Formula; Case; Functional; Remark; Result
O in-diffusion at C49-TiSi2(021) with Si termination; axes a < c < b, 1.2 O atoms/nm², from its most stable site up to 2.37 Å deep to that 2.37 to 4.73 Å deep; RPBE on rescaled rev-vdW-DF2 geometries; "not checked against measurements; the real surface would probably be partly covered by its own adatoms; metastable, as a structure with a displaced host atom lies lower"; overall activation energy (no ZPE) 1.00 eV
hydroxylated monoclinic HfO2 (001) with a bridging OH density of 7.6 nm⁻²; "reaction O-H* + O-Si(SiCl3)Cl2* → (O)2Si(SiCl3)Cl* + HCl (later ligand exchange; following O-H* + Si2Cl6 → O-Si(SiCl3)Cl2* + HCl; the grafted Si is bonded to two O and one OH of the surface; SiCl3 = trichlorosilyl), 1.06 nm² cell"; rev-vdW-DF2//r²SCAN+rVV10; "r2SCAN+rVV10 missed its lab check on barriers; the path ends above the lowest product, and the step's own rise may be far lower; the products lie above the transition state; the saddle covers only part of the step; the saddle may be that of another motion"; overall barrier E_b (biggest climb from any state to a downstream state, up to and including desorption) 1.96 eV
fluorinated α-Al2O3(0001), with 10.2 F per nm²; ligand transfer F* + TiCl4 → Cl* + TiFCl3, which hands Cl to a top Al atom (originally bonded to 2 O and 2 F), 1.37 nm² cell; rev-vdW-DF2//r²SCAN+rVV10; "r2SCAN+rVV10 missed its lab check on barriers; a higher saddle may lie on the way; a lower path may exist; a more strongly bound state lies off this path; the starting site has a lower form"; largest cumulative energy rise from any state to a later one on the reaction and desorption pathway 0.70 eV
β-ZrF4(100) slab; "ligand transfer F* + AlCl(CH3)2 → CH3* + AlFCl(CH3), which hands CH3 to a top Zr atom (originally bonded to 6 F; already with 1 CH3 in place of as many F), 1.54 nm² cell"; HSE06-D3(BJ)//r²SCAN+rVV10; "r2SCAN+rVV10 missed its lab check on barriers; a barrierless path may exist; a higher saddle may lie on the way; a lower path may exist; the barrier may be largely the molecule's release from another site; the product has a lower form"; largest cumulative energy rise from any state to a later one on the reaction and desorption pathway 2.62 eV
α-cristobalite SiO2(101) slab with 4.9 single Si–OH groups per square nanometer of surface; "reaction Ge-O-H* + Zr(NMe2)4 → Ge-O-Zr(NMe2)3* + HNMe2 (next cycle's ligand exchange; following O-H* + GeCl4 → O-GeCl3* + HCl and then O-GeCl3* + H2O → O-GeCl2(OH)* + HCl and then O-GeCl2(OH)* + H2O → O-GeCl(OH)2* + HCl and then O-GeCl(OH)2* + H2O → O-Ge(OH)3* + HCl; the grafted Ge is bonded to one O of the surface), 1.63 nm² cell"; HSE06-D3(BJ)//r²SCAN+rVV10; "r2SCAN+rVV10 missed its lab check on barriers; no saddle was found; the barrier from the intact adsorbed state is unknown"; overall barrier E_b (biggest climb from any state to a downstream state, up to and including desorption) 0.59 eV
Ge(100)-(2×1), with one OH and one H on each dimer, and every OH on the same side of the row; reaction O-H* + Zr(NMe2)4 → O-Zr(NMe2)3* + HNMe2 (first ligand exchange), 1.28 nm² cell; HSE06-D3(BJ)//r²SCAN+rVV10 with a ωB97M-V cluster correction; "r2SCAN+rVV10 missed its lab check on barriers; no saddle was found; the barrier from the intact adsorbed state is unknown"; max(E_j − E_i) over all states i and later states j of the reaction path, including the desorbed state 0.98 eV
InF3(01-12); ligand transfer F* + AlH(CH3)2 → H* + AlF(CH3)2, which hands H to a top In atom (originally bonded to 6 F), 1.17 nm² cell; RPBE//r²SCAN+rVV10; "r2SCAN+rVV10 missed its lab check on barriers; no saddle was found; the barrier from the intact adsorbed state is unknown"; largest cumulative energy rise from any state to a later one on the reaction and desorption pathway 0.68 eV
inward nitrogen diffusion at WSi2(112) (tetragonal phase, Si-terminated); the most weakly bound atom of an adsorbed layer of 9.7 N atoms/nm² (8 per cell), with the others left on the surface, from its most stable site up to 2.15 Å deep to that 2.15 to 4.3 Å deep; RPBE on rescaled rev-vdW-DF2 geometries; "not checked against measurements; the layer reconstructs the surface, and other reconstructions may be lower"; overall activation energy (no ZPE) 3.01 eV
F-covered Pd(111) (3.8 F atoms per nm² on the terrace); etch step *PdF + *F → PdF2(g) (the Pd is an adatom, and takes F from the terrace), 1.05 nm² cell; r²SCAN+rVV10; "not checked against measurements; r2SCAN+rVV10's magnetism here may be an artefact; the open-shell product is less sure; the saddle may be that of another motion"; largest cumulative energy rise from any state to a later one on the reaction and desorption pathway 3.34 eV
near-surface diffusion of atomic H into the Ru(10-11) slab; 1.5 H atoms/nm², from its most stable site up to 2.15 Å deep to that 2.15 to 4.3 Å deep; RPBE on rescaled rev-vdW-DF2 geometries; the same calculation in rev-vdW-DF2 missed its lab check; overall activation energy (no ZPE) 0.37 eV
OH-terminated 4H-SiC(0001) (one OH per surface Si); reaction O-H* + SiH3(NiPr2) → O-SiH3* + HNiPr2 (first ligand exchange), 0.98 nm² cell; r²SCAN+rVV10; "this method missed its lab check on barriers; a higher saddle may lie on the way; a lower path may exist; includes a rearrangement after desorption; on the hexagonally stacked one of this polytype's two terraces"; max(E_j − E_i) over all states i and later states j of the reaction path, including the desorbed state 0.62 eV
SnF4(001); ligand transfer F* + Ga(CH3)3 → CH3* + GaF(CH3)2, which hands CH3 to a top Sn atom (originally bonded to 6 F), 1.65 nm² cell; RPBE//r²SCAN+rVV10; "r2SCAN+rVV10 missed its lab check on barriers; a more strongly bound state lies off this path"; largest cumulative energy rise from any state to a later one on the reaction and desorption pathway 1.15 eV
near-surface diffusion of atomic B into the Cu(110) slab; 1.8 B atoms/nm², from its most stable site on the surface to that up to 2.15 Å deep; r²SCAN+rVV10 on rescaled rev-vdW-DF2 geometries; "not checked against measurements; the saddle leads to a state with a displaced host atom"; overall activation energy (no ZPE) 0.30 eV
fluorinated m-ZrO2(-111) with 18.0 F/nm²; ligand transfer F* + Sn(acac)2 → acac* + SnF(acac), which hands acac to a top Zr atom (originally bonded to 5 F and 3 O), 1.33 nm² cell; HSE06-D3(BJ)//r²SCAN+rVV10; "r2SCAN+rVV10 missed its lab check on barriers; a lower path may exist; a more strongly bound state lies off this path; the saddle covers only part of the step; the starting site has a lower form; the surface is metastable, as it has a lower form"; largest cumulative energy rise from any state to a later one on the reaction and desorption pathway 1.40 eV
outward H diffusion at Mo(111); the most weakly bound atom of an adsorbed layer of 9.7 H atoms/nm² (5 per cell), with the others left on the surface, from its most stable site 2.15 to 4.3 Å deep to that up to 2.15 Å deep; rev-vdW-DF2; not checked against measurements; "overall activation energy (no ZPE) 0.17 eV; zero-point energy correction to the barrier -0.04 eV; rate prefactor ν at 300 °C 1.1e+13 s⁻¹"